Simulation summary

TASK gives Si on Hf's site near the interface of amorphous HfO2 on amorphous SiO2 (0.3 Å into the amorphous HfO2 from interface 2, at a site bonded to 7 O) (remark: one site in one model; the glass itself may hold the carrier; involves a charge at which the stack's own anions bond to each other; not converged with the cell's size; the same calculation in HSE06 missed its lab check) a thermodynamic transition level ε(+2/0) relative to the valence band maximum of amorphous HfO2 of 0.24 eV.